Formula & Space group & System & Theory & Remark & Result \\
\hline
Ru (elemental ruthenium) & #194 & slip by 1/3[$\bar{1}$2$\bar{1}$0] on the (10$\bar{1}$1) plane & r²SCAN & - & modulus of the Burgers vector for this slip 2.704 Å \\
InGaZnO$_{4}$ (indium gallium zinc oxide) & #10 & Mg incorporated on the Zn sublattice complexed with Li incorporated on the Zn sublattice (Mg$_{\mathrm{Zn}}$–Li$_{\mathrm{Zn}}$), ordered rows of gallium and zinc, defect charge -1 & r²SCAN & - & Bader charge on a single O atom at 3.4 Å from the defect centre -1.34 e; Zn Bader charge averaged over 2 atoms located 3.6 Å from the center of the defect 1.32 e \\
SiOCH, modeled as methylated amorphous SiO$_{2}$ with 2.8 Si-CH$_{3}$ and 1.4 OH per nm² & - & reaction Ru(chd)(CO)3 → Ru(chd)(CO)2* + CO (Ru(chd)(CO)3 = tricarbonyl(1,3-cyclohexadiene)ruthenium) at a full inhibitor layer of bis(dimethylamino)dimethylsilane (bound by SiMe2(NMe2)2 + H* → SiC4H12N* + C2H7N; 0.7 per nm²), at a gas pressure of 10 Pa, in a 1.45 nm² simulation cell & transition-state theory on optB88-vdW//r²SCAN+rVV10 & not checked against measurements; a spectator ligand has slipped on or left its metal; from a constrained structure, not a true saddle; one patch of a glass that a learned potential made; the constraint may raise the top; the slab may have a lower form; the true top may be higher; with estimated vibrations & log10 of the first-order rate constant for reaction of the adsorbed species, in s⁻¹, at 250 °C -8.8 \\
free-standing SnO$_{2}$(110) thin film (rutile, P42/mnm, 4 cation layers) & - & ε$_{∥}$ = +2% (biaxial), no surface passivation & r²SCAN on r²SCAN+rVV10 geometries & not checked against measurements & surface energy γ (mean of both faces, relative to the equally strained crystal) 1.30 J/m^2; energy relative to the bulk rutile (P42/mnm) phase without strain 489.6 meV per cation; energy of the equally strained crystal that it was cut from relative to the bulk rutile (P42/mnm) phase without strain 37.6 meV per cation; abs. face-to-face vacuum-level offset 0.00 eV \\
monoclinic hafnium(IV) oxide & - & Fe incorporated on the Hf sublattice (Fe$_{\mathrm{Hf}}$), charge 0, spin 2, about C1 symmetry, nucleus: O with 1 Fe at 2.03 Å and 3 Hf at 2.18 to 2.30 Å, 2.03 Å from the atom with the most spin & HSE & the ground state is unsure & Fermi contact hyperfine coupling a$_{iso}$ of ¹⁷O -3.51 MHz; ¹⁷O axial hyperfine parameter b with A∥ = a + 2b 1.98 MHz; quadrupolar coupling constant χ of oxygen-17 -4.15 MHz; quadrupolar asymmetry parameter η$_{Q}$ 0.19; Voronoi spin population of the atom -0.030 electrons; integrated s spin density inside the atomic PAW sphere 0.001 electrons \\
transition state of the gas-phase reaction Hf(MeCp)2(CH3)2 + Si(OH)2(OSiH3)2 → Hf(OSi(OH)(OSiH3)2)(MeCp)(CH3)2 + MeCpH & - & singlet path; second reactant: a molecular model of a geminal silanol; surface modeled: silica; MeCpH: 1-methylcyclopentadiene & ωB97X-D3(BJ) & - & absolute frequency of the imaginary mode 1187 1/cm; total Hirshfeld charge of the reactant 1 fragment 0.08 e \\
reaction of adsorbed Al(CH$_{3}$)$_{2}$ with adsorbed MoF$_{6}$ to form adsorbed Al(CH$_{3}$)$_{2}$F and MoF$_{5}$ on Mo(110) & - & - & harmonic transition-state theory on optB88-vdW//rev-vdW-DF2 & the same calculation in rev-vdW-DF2 missed its lab check on barriers; a pose with a barely broken bond is lower; only an estimate, as no saddle converged & log10 of the backward rate constant in site⁻¹ s⁻¹ at 300 °C and unit coverages -5.0 \\